First-principles data

* intermediate in the aqueous oxidation of the Si-Ge bond of Si(GeH₃)(OH)₂-GeH₃ (a cluster model of SiGe) by H₂O₂, 6 further explicit waters, etchant at 1 mol/L, multistep oxidation; at this point: adduct: ωB97M-V/SMD//B3LYP-D4 Wiberg bond index (WBI) for the Si-Ge bond to the departing group 0.82, IAO charge on the central Si atom 1.25 e, IAO atomic charge on the departing Ge atom 0.10 e